First-principles data

With PBEsol ΔSCF on HSE06 geometries, we obtain for an In atom (bonded to 4 O at 2.08 to 2.16 Å and 1 F at 2.30 Å; bonded to the added F; 0.6 Å into the amorphous Al2O3 from the interface) at an O vacancy with added F (charge +1; 2.3 Å into the amorphous Al2O3 from the interface) in a stack of a-Al₂O₃ on a-InGaZnO₄ (remark: atoms' shifts narrowly missed their lab check; one small model of the interface; the band offset between the layers probably has the wrong sign) a core-level In 3d binding-energy shift (relative to the mean line inside the amorphous InGaZnO4 without the defect) of 0.53 eV, an initial-state part of the In 3d shift (relative to the mean line inside the amorphous InGaZnO4 without the defect) of 0.33 eV and a final-state (screening) part of the In 3d shift (relative to the mean line inside the amorphous InGaZnO4 without the defect) of 0.20 eV.
With r2SCAN, we obtain for Hf₀.₅Zr₀.₅O₂ (polar orthorhombic Pca2₁) doped with Mg on 3.12% of the cation sublattice and charge-balanced by vacancies on 1.56% of O sites (single-domain (111) epitaxial film at -3% in-plane biaxial strain, single Zr₁₆Hf₁₅MgO₆₃ SQS, 1 ∥ long axis, 3 ∥ polarization defined relative to the fluorite phase) (remark: not checked against measurements) a piezoelectric constant d33,f of a clamped film (along its normal) of -4.85 pm/V.
Calculations on a Ge_In center in zinc-blende InP (charge state +1, free-carrier scattering neglected, defect concentration 1 × 10²⁰ cm⁻³) with PBEsol (partly with r2SCAN force constants) + T-matrix and Boltzmann transport (remark: the same calculation in r2SCAN missed its lab check on dopants that give free carriers) yield a mean phonon-defect scattering rate from the mass change alone (0.5 THz) of 0.0080 ns⁻¹, a mean phonon-defect scattering rate from the mass change alone (1 THz) of 0.17 ns⁻¹, a mean phonon-defect scattering rate from the mass change alone (1.5 THz) of 1.8 ns⁻¹, a mean phonon-defect scattering rate from the mass change alone (2 THz) of 14 ns⁻¹ and a mean phonon-defect scattering rate from the mass change alone (3 THz) of 14 ns⁻¹.
With r2SCAN+rVV10, we obtain for the etch step (*Ge)(*Si)(*SiH)SiF + HF(g) + H2O(g) → (*Ge)(*Si)SiF2 + *SiH2 + H2O(g) (HF breaking the Si-Si dimer bond, with H2O as the proton's relay; Ge in place of one of the site's Si neighbours) on Si(100)-(2×1) surface with every surface dimer terminated by one H per atom (cell area 1.18 nm²) a length of the new Si-F bond in the product of 1.60 Å and a length of the new Si-H bond in the product of 1.48 Å.
Calculations on a N_O center in zircon-type HfSiO₄ (charge 0, spin 1/2, about Cs symmetry, nucleus: N with 1 Si at 1.71 Å and 2 Hf at 2.16 to 2.27 Å, part of the defect and with the most spin) with HSE06 yield an isotropic ¹⁴N hyperfine coupling a of 21.5 MHz, an axial ¹⁴N hyperfine coupling b (A∥ = a + 2b) of 38.5 MHz, a quadrupole coupling eQVzz/h of ¹⁴N of 6.05 MHz, a field-gradient asymmetry η of 0.24, a net spin on the atom (in its Voronoi cell) of 0.865 electrons and a net s spin on the atom (in its PAW sphere) of 0.018 electrons.
Calculations on an In atom (with a share of the trapped electrons; neighbours O at 2.07, 2.12, 2.15 and 2.21 Å; nearest metal Zn at 2.84 Å; 2.03 Å from the defect) at an O vacancy (charge 0; the missing O was bonded to 2 In and 2 Zn; nearest metals Zn at 1.6 Å, In at 2.0 Å, Zn at 2.2 Å, In at 2.6 Å and Zn at 2.7 Å) in In-Zn-O in the amorphous phase (In:Zn at. ratio 1:3) with HSE06 on r2SCAN geometries (remark: such values missed their lab check, which had only other elements; a learned potential made the glass; it may ionize in a larger cell; the sign means little, as η is near 1) yield a quadrupole coupling C_Q of ¹¹⁵In of 153 MHz and a field-gradient asymmetry η of 0.99.
With PBE0-D3(BJ)//ωB97X-D3(BJ), we obtain for gaseous IrO2Cl2 (name: dichlorodioxoiridium) (remark: not checked against measurements) an adiabatic ionization energy of 9.94 eV, a vertical electron affinity of 2.95 eV and an adiabatic electron affinity of 4.08 eV.
Calculations on Zn₅Ca (space group P6/mmm) (orientation-averaged, single crystal, diffuse surface scattering (p = 0)) with r2SCAN + a Boltzmann size-effect model (remark: not checked against measurements; its bulk resistivity comes from a calculation that missed its lab check) yield a thin-film resistivity at 295 K (5 nm thick) of 25.2 μΩ cm, a thin-film resistivity at 295 K (10 nm thick) of 18.8 μΩ cm, a thin-film resistivity at 295 K (20 nm thick) of 15.5 μΩ cm and a thin-film resistivity at 295 K (50 nm thick) of 13.6 μΩ cm.
Calculations on Y on Sn's site in rutile SnO2 (space group P42/mnm) with HSE06 (remark: a lower state may be missing; the host's gap may be too narrow; not checked against measurements) yield a transition level above valence band (0/-1) of 0.52 eV and a transition level below conduction band (0/-1) of 2.34 eV.
With r2SCAN+rVV10//rev-vdW-DF2, we obtain for the elementary step CH₃C(O)₂CC(C)O* + * → CH₃C(O)O* + CC(C)O* on Mo(110) (remark: not checked against measurements) a reaction energy (each species adsorbed separately) of -0.13 eV.
With ωB97X-D3(BJ), we obtain for the gas-phase oxidative addition Rh(acac)(CO) + HCl → RhH(acac)Cl(CO) (acac: acetylacetonate) a Hirshfeld charge on the Rh in the product of 0.42 e.
With ωB97M-V//ωB97X-D3(BJ), we obtain for gaseous Si(OH)2 (name: dihydroxosilicon) a change in the cation's energy on relaxing from the neutral's geometry of -0.60 eV.
With B2GP-PLYP-D3(BJ)//ωB97X-D3(BJ), we obtain for cleavage of the CCl₂–I bond in gas-phase CCl₂I (remark: not checked against measurements) a bond dissociation energy at 0 K of 1.71 eV.
Calculations on the (C_Si + C_Si) complex in beta-Si₃N₄ (charge +1, Cs symmetry, local vibrational mode: the 2nd highest of 5) with PBEsol at r2SCAN's lattice yield a harmonic wavenumber of 1212 cm-1.
Calculations on one H2O molecule in InGaZnO₄ glass (most stable site in a single supercell, center 2.07 Å from the nearest unperturbed host atom, shortest guest–host distance d(H–O) = 1.62 Å) with r2SCAN on r2SCAN+rVV10 geometries (remark: not checked against measurements; a learned potential made the glass; for the intact gas, which may also react with the glass) yield a solution energy (from the free gas, negative if bound) of -0.66 eV.
With PBEsol ΔSCF on r2SCAN+rVV10 geometries, we obtain for an Al atom (in C4H10AlO; bonded to O and C, and to 3 O of the surface) of reacted AlMe2(OiPr) (split into C4H10AlO (on Al and O) and CH3 (on Al)) on clean α-Al₂O₃(0001) (adsorbate coverage of 0.73 per nm²) (remark: its lab check passed, but had no case like this; its calibration, in a metal, may not carry over; other products may be lower) a core-level Al 2p3/2 binding energy (from the vacuum level of the adsorbate-free surface, calibrated to one measured line) of 79.75 eV.
Calculations on rutile TiO₂ codoped with 2 Ga_Ti and 1 Mo_Ti per 8 f.u. (minimum-energy arrangement among those tried, cell and ions relaxed to zero stress, Imm2, a ≤ b along the undistorted rutile axes) with PBEsol on r2SCAN+rVV10 geometries (remark: not checked against measurements) yield a mean Born effective charge of Ga along a of 4.28 e, a mean Born effective charge of Ga along b of 4.28 e, a mean Born effective charge of Ga along c of 4.08 e, a mean Born effective charge of O along a of -2.69 e, a mean Born effective charge of O along b of -2.69 e and a mean Born effective charge of O along c of -3.08 e.
With CCSD(T)//ωB97X-D3(BJ), we obtain for the O-loss channel forming WBr₃⁻ in DEA to gaseous WOBr₃ (remark: not checked against measurements; a large triples correction) a thermochemical threshold energy at 0 K of 5.00 eV.
With PBEsol, we obtain for tetragonal (P42/nmc) Hf0.5Zr0.5O2 with Ti on 6.25% of the cation sites (clamped to the polar phase's (111) plane at +3% biaxial strain, in its own lowest orientation, one quasi-random Hf15Zr15Ti2O64 cell) (remark: not checked against measurements; the tetragonal cell is distorted, and is tetragonal only on average) a computed band gap (counting any defect levels) of 3.3 eV.
With transition-state theory on rev-vdW-DF2//r2SCAN+rVV10, we obtain for the reaction [C5HF6O2]* + Ru(EtCp)2 → EtCp* + [C5HF6O2]Ru(EtCp)* (Ru(EtCp)2 = bis(ethylcyclopentadienyl)ruthenium) at a full inhibitor layer of hexafluoroacetylacetone (enol) (bound by Hhfac → C5HO2F6* + ½ H2; 2.7 per nm²) on bare Cu(111) (1.48 nm² cell, gas at 10 Pa) (remark: not checked against measurements; from a constrained structure, not a true saddle; with estimated vibrations) a log10 of the rate constant of the reaction from the adsorbed state in s⁻¹ (250 °C) of -22.3.
With transition-state theory on optB88-vdW//r2SCAN+rVV10, we obtain for bis(ethylcyclopentadienyl)ruthenium adsorbed on a full inhibitor layer of butanal (bound by butanal → C4H7O* + ½ H2; 5.6 per nm²) on bare TiN(100) (1.78 nm² cell, gas at 10 Pa) (remark: not checked against measurements; with estimated vibrations) a log10 of the equilibrium fractional coverage by the intact molecule, ignoring reactions (250 °C) of -5.0.
Calculations on a surface O atom (bonded to H, and to C of the adsorbate; donating an H bond to O; 0.2 Å below the adsorbate-free surface's top heavy atom) beside reacted HCHO (turned into CH3O2 (with OH from the slab, on Hf)) on amorphous HfO2 with 6.7 OH per nm² (coverage 0.84 per nm²) with HSE06 ΔSCF on r2SCAN+rVV10 geometries (remark: its lab check passed, but had no case like this; one small patch, and a learned potential made the glass; other products may be lower) yield a core-level O 1s binding energy (from the vacuum level of the adsorbate-free surface, calibrated to one measured line) of 536.67 eV and a core-level O 1s binding-energy shift (relative to the substrate's own line) of 2.32 eV.
With r2SCAN+rVV10, we obtain for S_O at the 180° domain wall parallel to (213̄0) in hexagonal wurtzite ZnO (kinked IDB*, kink spacing 2½ cells, migrating by kink motion, charge state 0, one defect per 89 Å² of wall) a shortest bond of S (at its best place at the wall) of 2.24 Å, a Bader charge of S (at its best place at the wall) of -1.00 e, a shortest bond of S (in its preferred domain) of 2.24 Å and a Bader charge of S (in its preferred domain) of -1.00 e.
With r2SCAN+rVV10, we obtain for the reaction AsH2C(CH3)3(g) → AsHC(CH3)3* + H* (dissociative adsorption; AsHC(CH3)3 goes to the Al atom and H to the As atom) at two bonded surface atoms (bare Al and bare As) on clean AlAs (110) (surface supercell of 1.36 nm²) a Bader charge of the reacting Al atom at the transition state of 2.06 e and a Bader charge of the reacting H atom at the transition state of -0.01 e.
Calculations on VSi₂ (112̄2) (space group P6₂22) (outer planes as cut: VSi2/VSi2/VSi/Si at depths of 0.0/0.3/0.6/0.7 Å) with optB88-vdW//rev-vdW-DF2 (remark: not checked against measurements) yield a surface energy of 2.1 J/m².
With RPBE, we obtain for CoSi₂ (space group Fm3̄m) (fluorite-type structure, under a constant hydrostatic pressure of 8 GPa, in shear on (001) along [110], other stresses relaxed, stress and strain counted from the hydrostatic state) (remark: not checked against measurements; the structure may change to another form before the highest stress; in r2SCAN an instability sets in before the peak) an ideal shear strength (first peak of the true stress) of 25.2 GPa and an engineering shear strain at the peak stress of 35 %.
Calculations on an O vacancy near the interface of SiO2 on Si(001) (0.6 Å into the amorphous SiO2 from interface 2, at a site bonded to 2 Si) with HSE06 (remark: one site in one model; this method missed its lab check) yield an effective correlation energy U (charge +1) of -1.37 eV.
With scalar-relativistic Hartree-Fock, we obtain for the Si–K pair (neutral atoms, isolated) (lowest potential curve found, separated-atom asymptote set to zero) (remark: not checked against measurements) an interaction energy (1 Å apart) of 86.40 eV, an interaction energy (1.1 Å apart) of 58.22 eV, an interaction energy (1.2 Å apart) of 39.42 eV, an interaction energy (1.3 Å apart) of 27.12 eV, an interaction energy (1.4 Å apart) of 19.09 eV and an interaction energy (1.5 Å apart) of 13.78 eV.
Calculations on C₂H₅* → CH₃* + CH₂* on Al-terminated Al₃Ta(110) with rev-vdW-DF2 (remark: not checked against measurements) yield a reaction energy (each species adsorbed separately) of 0.18 eV.
Calculations on RuLaSi₃ (space group I4mm) (r2SCAN-relaxed structure) with HSE06 yield a product ρλ of resistivity and mean free path (constant mean free path, along a) of 21.1 ×10⁻¹⁶ Ω m², a product ρλ of resistivity and mean free path (constant mean free path, along c) of 12.7 ×10⁻¹⁶ Ω m² and a product ρλ of resistivity and mean free path (constant mean free path, from the conductivity's mean over directions) of 17.3 ×10⁻¹⁶ Ω m².
With r2SCAN, we obtain for an O atom (bonded to 1 In and 2 Ga; 3.65 Å from the defect) at interstitial H (charge -1; as a hydroxyl; nearest metals Zn at 2.3 Å, Zn at 2.5 Å, In at 2.5 Å, In at 2.8 Å and Ga at 3.0 Å) in amorphous In-Ga-Zn oxide (In:Ga:Zn = 3:1:1) (remark: not checked against measurements; a learned potential made the glass; metals trap two of the electrons, and in HSE06 such forms are almost never as stable as charge +1; includes a lasting rearrangement of the glass; without the cell's charged background, about 0.2 eV higher per unit of positive charge; with the core hole its sign may differ) an initial-state O 1s binding-energy shift (relative to its element's mean in the defect-free film) of -0.07 eV and an initial-state O 1s binding-energy shift (relative to the same atom without the defect) of 0.19 eV.
Calculations on the gas-phase reaction RuF2 → RuF + F with a collision-limit estimate on CCSD(T)//PBE0-D3(BJ) (remark: not checked against measurements; spin-orbit coupling is treated only roughly) yield a log10 of an upper bound on the high-pressure rate constant in s⁻¹ (200 °C) of -41.5, a log10 of an upper bound on the high-pressure rate constant in s⁻¹ (300 °C) of -31.4 and a log10 of an upper bound on the high-pressure rate constant in s⁻¹ (400 °C) of -24.2.